{"formula": "ordered Cs0.5K0.5HF2", "sg": "I422", "xc": "SevenNet-0 (machine-learned potential)", "remark": "doubtful: the cell and its end members may not have kept one structure", "ΔE_mix vs. I4/mcm CsHF2 and I4/mcm KHF2 [meV/atom]": 23.01}